Computed values

We ran HSE06 on polar orthorhombic (Pca21) HfO2 with Y on 6.25% of the cation sites, Ti on 3.12% of the cation sites and compensating vacancies on 1.56% of the O sites (stress-free, one quasi-random Hf29Y2TiO63 cell) and found that its mean static permittivity (at fixed strain) is 22.4, its static permittivity along the long axis a (at fixed strain) is 18.9, its static permittivity along b (at fixed strain) is 22.9 and its static permittivity along the polar axis c (at fixed strain) is 25.3.

We ran r2SCAN on amorphous InGaZnO₄ with one O atom replaced by F (where the host O had bonds of 1.92 Å to Ga and 1.94, 1.99 and 2.06 Å to Zn, Fermi level at the bottom of the conduction band, with respect to 1/2 F₂ and 1/2 O₂) (remark: a learned potential made the glass; not checked against measurements; one site in one model) and found that its formation energy (charge +1) is -0.49 eV.

When CaSb₂ (P2₁/m) (r²SCAN geometry, b < a < c setting) is calculated with r2SCAN with spin–orbit coupling + Boltzmann transport with a constant mean free path (remark: not checked against measurements; without dispersion, so weakly bound layers or chains may lie too far apart), the transverse orbital magnetoresistance Δρ/ρ (averaged over three axes, with field times mean free path at 100 T nm) is 3.6 %, the transverse orbital magnetoresistance Δρ/ρ (averaged over three axes, with field times mean free path at 1000 T nm) is 91 %, the longitudinal orbital magnetoresistance Δρ/ρ (averaged over three axes, with field times mean free path at 100 T nm) is 1.4 % and the longitudinal orbital magnetoresistance Δρ/ρ (averaged over three axes, with field times mean free path at 1000 T nm) is 26 %.

When an In atom (bonded to 6 O; 3.59 Å from the defect) at an O vacancy holding two H (charge 0; as two H on metals; the missing O was bonded to 1 In and 2 Ga; nearest metals Ga at 1.8 Å, In at 2.2 Å, Ga at 2.5 Å, Ga at 2.9 Å and Ga at 3.5 Å) in indium gallium oxide (amorphous, 3 In per 1 Ga) is calculated with r2SCAN (remark: not checked against measurements; a learned potential made the glass; with the core hole its sign may differ), the initial-state In 1s binding-energy shift (relative to its element's mean in the defect-free film) is -0.18 eV and the initial-state In 1s binding-energy shift (relative to the same atom without the defect) is 0.00 eV.